Simulation summary

- Ta$_{2}$Fe$_{3}$Ni (space group R$\bar{3}$m, No. 166): PBEsol+DMFT largest screened d-shell local moment in the paramagnetic phase 0.852 μB, maximum instantaneous local moment of a d shell 1.961 μB, mass enhancement factor 2.031
- VCr3Se5S (space group P1): PBEsol+DMFT largest screened d-shell local moment in the paramagnetic phase 3.176 μB, maximum instantaneous local moment of a d shell 3.397 μB
- HfVCN (space group P-6m2): PBEsol+DMFT largest screened d-shell local moment in the paramagnetic phase 0.119 μB, maximum instantaneous local moment of a d shell 1.739 μB, mass enhancement factor 1.202
- TiMnRhGe (space group F$\bar{4}$3m, No. 216), under biaxial strain of -1.6% in the (001) plane: PBEsol+DMFT largest screened d-shell local moment in the paramagnetic phase 0.088 μB, maximum instantaneous local moment of a d shell 1.787 μB
- TiSiC2 (space group R3m), -0.5% uniaxial strain along [0001]: PBEsol+DMFT largest screened d-shell local moment in the paramagnetic phase 0.026 μB, maximum instantaneous local moment of a d shell 1.463 μB
- RbKLiRhH6 (space group P3m1): PBEsol+DMFT largest screened d-shell local moment in the paramagnetic phase 0.000 μB, maximum instantaneous local moment of a d shell 1.046 μB
- CoPtNi2 (space group P4/mmm): PBEsol+DMFT largest screened d-shell local moment in the paramagnetic phase 1.485 μB, maximum instantaneous local moment of a d shell 1.850 μB, mass enhancement factor 2.971
- CaMnCr$_{4}$Se$_{8}$ (space group F$\bar{4}$3m, No. 216): PBEsol+DMFT largest screened d-shell local moment in the paramagnetic phase 4.796 μB, maximum instantaneous local moment of a d shell 4.818 μB
- FeNi2Te4 (space group C2/m), +2% biaxial strain in the (001) plane: PBEsol+DMFT largest screened d-shell local moment in the paramagnetic phase 0.919 μB, maximum instantaneous local moment of a d shell 1.900 μB, mass enhancement factor 1.648
- hcp Rh (space group P63/mmc), at 8 GPa: PBEsol+DMFT largest screened d-shell local moment in the paramagnetic phase 0.163 μB, maximum instantaneous local moment of a d shell 1.326 μB, mass enhancement factor 1.238
- Fe$_{2}$RuGa$_{3}$ (space group P4/mmm, No. 123): PBEsol+DMFT largest screened d-shell local moment in the paramagnetic phase 0.827 μB, maximum instantaneous local moment of a d shell 1.871 μB, mass enhancement factor 1.892
- γ-TiCu: PBEsol+DMFT largest screened d-shell local moment in the paramagnetic phase 0.115 μB, maximum instantaneous local moment of a d shell 1.667 μB, mass enhancement factor 1.133
- Sc$_{2}$NbVO$_{7}$ (space group Cm, No. 8): PBEsol+DMFT largest screened d-shell local moment in the paramagnetic phase 1.896 μB, maximum instantaneous local moment of a d shell 2.151 μB
- TaCoSi (space group F-43m): PBEsol+DMFT largest screened d-shell local moment in the paramagnetic phase 0.000 μB, maximum instantaneous local moment of a d shell 1.367 μB
- V$_{2}$ZnN (space group P6$_{3}$/mmc, No. 194), with the lattice vectors of Ti$_{2}$ZnN: PBEsol+DMFT largest screened d-shell local moment in the paramagnetic phase 0.297 μB, maximum instantaneous local moment of a d shell 1.917 μB, mass enhancement factor 1.409
- Fe$_{2}$CrCSn (space group P4/mmm, No. 123): PBEsol+DMFT largest screened d-shell local moment in the paramagnetic phase 1.222 μB, maximum instantaneous local moment of a d shell 2.279 μB, mass enhancement factor 3.135